Compound; Symmetry; System; Functional; Remark; Result
VHgO3; P-1, triclinic; two-dimensional (2D) nanosheet, 2 layers thick; DFT (LDA); -; EA 5.86 eV
Nb3Hf2C2N3(1 0 0) surface; C2/m, monoclinic; 4.6 Å thick film; MVS; -; E_vac − EF 4.74 eV
chalcopyrite CdSiAs2; -; molybdenum substitutional on cadmium, sublattice concentration 1/8; PBE0; -; calculated energy gap between occupied and unoccupied states 1.689 eV
SnAu3In(1 0 0) surface; Pmmn, orthorhombic; 3.7 Å thick film; MS1; doubtful: it includes the strain energy of another functional's geometry; surface energy per unit area 0.58 J/m^2
MoPAs; C2/m; Te substituting for P, 1 in 12; DFT-r2SCAN; -; "a 8.854 Å; unit-cell edge length b 3.284 Å; c 7.658 Å; average nearest-neighbor distance at the 6-coordinate dopant site 2.700 Å; volume change per atom 2.072 %"
Cu2Sr5O8; I4/mmm, tetragonal; neutral oxygen vacancy, 45-site supercell, all Δμ = 0 relative to the elemental phases; DFT-HSE06; doubtful: it includes the strain energy of another functional's geometry; E_f 1.74 eV
CaZnAsCl; R-3m; sheet, 1 layer; r2SCAN+D3(BJ); -; effective mass of electrons 0.11 m_e
CuIr2La2(1 0 0) surface; Immm, orthorhombic; 8.6 Å thick film; BEEF-vdW; doubtful; electronic DOS in a window of about ±0.2 eV centered on the Fermi energy 0.718 states/eV per atom
Sc6CN2(1 0 0) surface; C2/m, monoclinic; 13.7 Å thick film; PET-OMAD-S (machine-learned potential); -; surface energy per unit area 1.09 J/m^2
CoFe4Mn; P3m1, trigonal; -; MEAM (force field); -; average volume per atom 11.7 Å³/atom
Co4PdNi; Amm2; -; DFT-PBEsol; -; magnetic moment per atom 1.28 μB/atom
CdPb4S5(1 0 0) surface; Immm, orthorhombic; 6.1 Å thick film; HISS; -; calculated bandgap 0.00 eV